Simulation summary

When rhombohedral ordered Si<sub>0.5</sub>Ge<sub>0.1</sub>Sn<sub>0.4</sub> [R3m, rhombohedral] (at 1 GPa) is calculated with DFT-PBEsol, the density of states within about 0.2 eV of the Fermi level is 0.030 states/eV per atom.

When orthorhombic AuMoPtTa [Pmmm, orthorhombic] is calculated with PET-OMat-S (machine-learned potential) (remark: without LO-TO splitting), the highest zone-center phonon is 186 cm-1.

We ran DFT-r2SCAN on monoclinic AlBeCuSe<sub>3</sub> [Cm, monoclinic] and found that its calculated smallest direct gap is 1.740 eV.

We ran DFT-r2SCAN on tetragonal AgCu<sub>2</sub>Ir [P4/mmm, tetragonal] (at 10 GPa) and found that its change in volume is -4.947 %.